With PBEsol on r2SCAN geometries, we obtain for molybdenum in place of an titanium atom in amorphous Ru50Ti50 (averaged over the different sites) (remark: not checked against measurements; a learned potential made the glass; only 1 site gave a value) a substitution energy (against bulk Mo and bulk Ti) of 1.05 eV.

Calculations on MoOF* dissociation to MoO* + F* at the (321) surface of molybdenum with rev-vdW-DF2 (remark: this method missed its lab check) yield an activation barrier from the adsorbed reactant of 0.45 eV.

Calculations on an O atom (bonded to 4 Ga; 3.26 Å from the defect) at interstitial H (charge +1; as a hydroxyl; nearest metals Ga at 2.5 Å, Ga at 2.5 Å, Zn at 2.5 Å, Zn at 2.5 Å and Ga at 2.6 Å) in amorphous Ga-Zn oxide (Ga:Zn = 5:1) with r²SCAN (remark: not checked against measurements; a learned potential made the glass; includes a lasting rearrangement of the glass; without the cell's charged background, about 0.2 eV higher per unit of positive charge; with the core hole its sign may differ) yield an initial-state O 1s binding-energy shift (relative to its element's mean in the defect-free film) of 0.34 eV and an initial-state O 1s binding-energy shift (relative to the same atom without the defect) of 0.02 eV.

Calculations on a gain peak (mostly the O-H stretch of hydrogen-bonded OH bonded to Si) in the infrared difference spectrum (after less before, reacting groups only, field normal to the surface, 20 cm-1 line width) of the step O-H* + Hf(NEtMe)4 → O-Hf(NEtMe)3* + HNEtMe on Si(100)-(2×1), with one OH and one H on each dimer, and every OH on the same side of the row (1.2 nm² cell) with r2SCAN+rVV10 (remark: not checked against measurements; this method's intensities are noisy on Si and Ge, and weak ones by twofold or more; the product may have lower forms) yield an infrared intensity gained (per cell, as that of one line of the same height) of 340 km/mol.

With CCSD(T)//ωB97X-D3(BJ), we obtain for the gas-phase dissociative ionization e⁻ + GeOCl → GeCl⁺ + O + 2 e⁻ (remark: not checked against measurements) a thermochemical threshold energy at 0 K of 11.44 eV.

Calculations on ScRuSi in Pnma ((010) top surface, current in that plane and perpendicular to [100], single crystal with fully diffuse surfaces) with r2SCAN + a Boltzmann size-effect model (remark: not checked against measurements; its bulk resistivity comes from a calculation that missed its lab check) yield a square-wire resistivity at 295 K (5 nm wide) of 89.1 μΩ cm, a square-wire resistivity at 295 K (10 nm wide) of 78.5 μΩ cm and a square-wire resistivity at 295 K (20 nm wide) of 73.5 μΩ cm.

Calculations on MoOF4 adsorbed on a full inhibitor layer of acetic acid (bound by AcOH → C2H3O2* + ½ H2; 7.4 per nm²) on bare W(110) (1.48 nm² cell) with transition-state theory on r2SCAN+rVV10 (remark: not checked against measurements; each molecule is taken to wait as the bound ion; the adsorbed precursor is ionized, so this holds only at about one per cell; with estimated vibrations) yield a Arrhenius activation energy of molecular desorption (400 °C) of 1.35 eV, a log10 of the prefactor of molecular desorption in s⁻¹ (400 °C) of 15.9, a log10 of the rate constant of molecular desorption in s⁻¹ (250 °C) of 2.9, a log10 of the rate constant of molecular desorption in s⁻¹ (400 °C) of 5.8 and a log10 of the rate constant of molecular desorption in s⁻¹ (550 °C) of 7.6.

With HSE, we obtain for the silicon monovacancy (V_Si) in 4H-silicon carbide in P6_3mc (4H polytype, quasicubic silicon site, +2 charge state) (remark: rough, as its electronic state depends on the k-points; a lower structure may have been missed; this charge state may not be the stable one) a distance from the vacant site to C (the 3 nearest C) of 2.11 Å and a distance from the vacant site to C (the 4th nearest C) of 2.17 Å.

Calculations on rock salt AlN with Sc on 25% of the cation sites (stress-free, one quasi-random Al36Sc12N48 cell) with r2SCAN+rVV10 (remark: this method missed its lab check) yield an energy relative to the wurtzite phase of 90.4 meV per formula unit.

Calculations on the formation of [WO2(H3SiO4)(OH)(H2O)2] and H2O from [WO2(OH)2(H2O)2] and H4SiO4 in aqueous solution (ligand, in any protonation state: silicate) with PBE0-D3(BJ)/SMD//B3LYP-D4 with 12 explicit outer waters (remark: not checked against measurements, and ωB97M-V/SMD's mean absolute error on binding constants is 1.8 log units) yield a log10 of the equilibrium constant at 25 °C of 0.9.

Calculations on the reaction Si-F + H2O → Si-OH + HF of one molecule with one Si-F bond in amorphous fluorinated silicon oxide (SiOF) with 7 at.% fluorine (simulation cell Si36F8O68) (lowest of all such bonds tested) with rev-vdW-DF2 on r2SCAN+rVV10 geometries (remark: barely checked against measurements; the glass is a bond-switching model; probably about 0.2 eV too low, to judge by coupled cluster on molecules) yield a transition-state energy (relative to the free gas and the empty glass) of 0.62 eV.

With r2SCAN+rVV10, we obtain for H2 adsorbed on a full inhibitor layer of trimethoxy(propyl)silane (bound by Si(nPr)(OMe)3 + H* → SiC5H13O2* + CH4O; 2.5 per nm²) on amorphous HfO2 with 6.7 OH per nm² (1.19 nm² cell) (remark: this method missed its lab check on layers' densities and losses; one patch of a glass that a learned potential made; the reference surface relaxed to a lower form) a molecular adsorption energy (negative if bound) of -0.05 eV.

Calculations on a neutral Br atom interacting with a neutral Xe atom in vacuum (lowest state found, referenced to the free atoms) with scalar-relativistic MP2 (remark: not checked against measurements) yield an interaction energy (1.4 Å apart) of 54.92 eV, an interaction energy (1.5 Å apart) of 38.32 eV, an interaction energy (1.6 Å apart) of 26.94 eV, an interaction energy (1.8 Å apart) of 13.63 eV, an interaction energy (2 Å apart) of 6.736 eV and an interaction energy (2.2 Å apart) of 3.184 eV.

Calculations on the reaction MoCl5 → MoCl4* + Cl* at a full inhibitor layer of butylphosphonic acid (bound by BuPO3H2 + OH* → PC4H10O3* + H2O; 4.5 per nm²), less one molecule per cell, on hydroxylated monoclinic ZrO2(-111), with 4.5 bridging OH per nm² (1.33 nm² cell, gas at 10 Pa) with transition-state theory on HSE06-D3(BJ)//r2SCAN+rVV10 (remark: not checked against measurements; a product has no bond to the surface, and might desorb; a surface atom is drawn up, over an unknown barrier; an unconfirmed saddle; the reference layer relaxed to a lower form; with estimated vibrations) yield a log10 of the net rate per site in s⁻¹, ignoring competing reactions (250 °C) of -6.6, a log10 of the net rate per site in s⁻¹, ignoring competing reactions (400 °C) of -5.2 and a log10 of the net rate per site in s⁻¹, ignoring competing reactions (550 °C) of -4.3.

Calculations on a neutral F atom interacting with a neutral La atom in vacuum (lowest electronic state found, positive when La carries the partial positive charge) with scalar-relativistic r2SCAN yield a dipole moment (1.2 Å apart) of -1.95 D, a dipole moment (1.3 Å apart) of -2.16 D, a dipole moment (1.4 Å apart) of -1.95 D, a dipole moment (1.5 Å apart) of -1.48 D and a dipole moment (1.6 Å apart) of -0.85 D.

With binary-encounter-Bethe (BEB) theory on Hartree-Fock orbitals with an ωB97M-V threshold, we obtain for gaseous ReO3 (name: rhenium trioxide) (remark: not checked against measurements; its ionization threshold is unsure; Hartree-Fock's electronic state may differ from DFT's) a total electron-impact ionization cross section at 12 eV of 0.0274 Å², a total electron-impact ionization cross section at 15 eV of 0.235 Å², a total electron-impact ionization cross section at 20 eV of 1.39 Å², a total electron-impact ionization cross section at 30 eV of 3.73 Å², a total electron-impact ionization cross section at 50 eV of 6.05 Å² and a total electron-impact ionization cross section at 70 eV of 6.91 Å².